{"compound": "amorphous InGaZnO4 of low density (5.53 g/cm³)", "system": "O atom (bonded to 1 Ga and 3 Zn; 2.66 Å from the defect) at interstitial H (charge -1; as H on metal; nearest metals Ga at 1.7 Å, Ga at 2.0 Å, Zn at 2.9 Å, Ga at 2.9 Å and Ga at 3.4 Å)", "method": "r²SCAN", "remark": "such values missed their lab check; a learned potential made the glass; usually not the lowest form at this charge; includes a lasting rearrangement of the glass", "C_Q(¹⁷O) [MHz]": -1.70, "quadrupolar asymmetry parameter η_Q": 0.83}